Calculated properties

At the r2SCAN level, Ba3 O6 Sb2 (C2/m) shows a ΔE_f of -2.31 eV atom⁻¹.

According to r2SCAN, La2 Sc1 Y6 (P6̄m2) has a ΔE_f of 0.09 eV atom⁻¹.

At the r²SCAN+U level, CsCeCo2F8 (R-3) shows a ΔE_f of -3.05 eV atom⁻¹.

According to r2SCAN, Ca1 Cu4 P3 (P4/mmm) has a ΔE_f of -0.47 eV atom⁻¹.

According to r2SCAN, Ho1 K3 O9 Si3 (Pmn2₁) has a ΔE_f of -2.96 eV atom⁻¹.

At the r2SCAN level, Co1 Ge1 Sc1 (P6̄2m) shows a ΔE_f of -0.67 eV atom⁻¹.

At the r²SCAN+U level, Fe1 Li2 O8 W2 (P1̄) shows a ΔE_f of -2.23 eV atom⁻¹.

According to r²SCAN+rVV10, F6 Ge2 Sn1 (C2/c) has a ΔE_f of -2.25 eV atom⁻¹.

According to r2SCAN, Na2LiCuF6 (P21/c) has a ΔE_f of -2.57 eV atom⁻¹.

At the r2SCAN level, Ge1 Ru2 Y2 (C2/c) shows a ΔE_f of -0.57 eV atom⁻¹.

According to r2SCAN, Co2 Pt2 Rh3 (Cmmm) has a ΔE_f of -0.01 eV atom⁻¹.

According to r2SCAN, B4 Lu1 Ru1 (Pbam) has a ΔE_f of -0.70 eV atom⁻¹.

At the r2SCAN level, Au1 Mo1 Ni6 (P4/mmm) shows a ΔE_f of 0.02 eV atom⁻¹.

According to r²SCAN+rVV10, CaInBi (Cmcm) has a ΔE_f of -0.67 eV atom⁻¹.

According to r2SCAN, sarcopside-type Mg₃(PO₄)₂ has a ΔE_f of -2.80 eV atom⁻¹. Experiment gives Mg3(PO4)2 (P21/c) a formation enthalpy of -2.9858 eV/atom (powder, 298.15 K, weighted average of calorimetric and third-law values, calorimetry and equilibrium data).

According to r²SCAN+rVV10, Br4 Cu1 Na1 Rb1 (P1̄) has a ΔE_f of -1.22 eV atom⁻¹.

At the r2SCAN level, Cu4 In1 Mg1 (F4̄3m) shows a ΔE_f of -0.12 eV atom⁻¹.

According to r2SCAN, Ge4 La2 Pt3 Ru1 (P4̄m2) has a ΔE_f of -0.98 eV atom⁻¹.

At the r2SCAN level, Co9 La1 Ta2 (R3̄m) shows a ΔE_f of 0.02 eV atom⁻¹.

According to r²SCAN+U+rVV10, Br6 Li1 Rb1 W1 (C2/c) has a ΔE_f of -1.14 eV atom⁻¹.

According to r²SCAN+rVV10, Br6 K1 Pa1 Tl1 (P3̄1c) has a ΔE_f of -1.59 eV atom⁻¹.

At the r2SCAN level, Ba1 La1 N2 Rh2 (P4̄m2) shows a ΔE_f of -0.84 eV atom⁻¹.

At the r2SCAN level, Ga4 Ti5 Zn1 (P4/mmm) shows a ΔE_f of -0.47 eV atom⁻¹.

According to r2SCAN, Cu6 Mg1 S6 (R3̄m) has a ΔE_f of -0.47 eV atom⁻¹.